| formula | case | functional | remark | result |
|---|---|---|---|---|
| amorphous InGaZnO4 (a-InGaZnO4) | O atom (bonded to 2 Ga and 1 Zn; 3.17 Å from the defect) at interstitial H (charge -1; as a hydroxyl; nearest metals Zn at 2.4 Å, Ga at 2.5 Å, Ga at 2.7 Å, Zn at 2.9 Å and Zn at 2.9 Å) | DFT-r2SCAN | such values missed their lab check; a learned potential made the glass; it may ionize in a larger cell; metals trap two of the electrons, and in HSE06 such forms are almost never as stable as charge +1 | C_Q(¹⁷O) -4.10 MHz; electric field gradient asymmetry parameter 0.61 |
| a-InGaZnO (In:Ga:Zn = 4:2:3) | O atom (bonded to 3 In; 3.03 Å from the defect) at interstitial H (charge -1; as H on metal; nearest metals Zn at 1.6 Å, In at 2.1 Å, In at 2.9 Å, In at 3.0 Å and In at 3.1 Å) | LAK on r²SCAN geometries | such values missed their lab check; a learned potential made the glass; usually not the lowest form at this charge | C_Q(¹⁷O) 3.20 MHz |
| amorphous In-Ga-Zn oxide (In:Ga:Zn = 4:1:1) | O atom (bonded to 3 In at 2.02 to 2.20 Å), defect-free, quenched sample 1 | LAK on r²SCAN geometries | such values missed their lab check; a learned potential made the glass | C_Q(¹⁷O) 5.15 MHz |
| a-InGaZnO (In:Ga:Zn = 2:1:2) | O atom (bonded to 2 In and 2 Zn; 3.27 Å from the defect) at interstitial H (charge -1; as H on metal; nearest metals Zn at 1.6 Å, Ga at 1.8 Å, In at 3.0 Å, Zn at 3.5 Å and In at 3.5 Å) | HSE06 on r²SCAN geometries | such values missed their lab check; a learned potential made the glass; usually not the lowest form at this charge; includes a lasting rearrangement of the glass | C_Q(¹⁷O) -1.23 MHz |
| a-InGaZnO (In:Ga:Zn = 2:1:1) | O atom (bonded to 3 In at 2.08 to 2.14 Å), pristine structure from quench run 1 | DFT-r2SCAN | such values missed their lab check; a learned potential made the glass | C_Q(¹⁷O) 5.44 MHz; electric field gradient asymmetry parameter 0.47 |